{"compound": "hexagonal SiC (4H, P6₃mc) with 1.3×10²¹ In atoms/cm³ occupying 2.78% of the C positions", "system": "periodically repeated neutral dopants, h site coordinated by 4 Si, r2SCAN lattice constants of the pristine host, site symmetry 3m, no SOC", "method": "HSE06 on r2SCAN geometries", "remark": "not checked against measurements; another form is close in energy, and other methods may prefer it", "net magnetic moment per dopant [μB]": 1, "spin magnetic moment at the In site [μB]": 0.23, "moment carried by the atoms neighbouring indium [μB]": 0.20}
{"compound": "SnO2 (tetragonal, P42/mnm) with 4.17% Bi occupancy of the Sn site (1.1×10²¹ cm⁻³)", "system": "periodically repeated neutral dopants, lattice constants fixed at the undoped r2SCAN values, no SOC", "method": "HSE06 on r2SCAN geometries", "remark": "not checked against measurements", "net magnetic moment per dopant [μB]": 1, "spin magnetic moment at the Bi site [μB]": 0.30, "moment carried by the atoms neighbouring bismuth [μB]": 0.60}